Compound & Theory & Remark & Energy change of the surface reaction, each species adsorbed on its own [eV] \\
\hline
RuF5* + Si* → RuF4* + SiF* on Ru(0001) & r²SCAN+rVV10//rev-vdW-DF2 & this method puts whole depositions too far uphill & -1.63 \\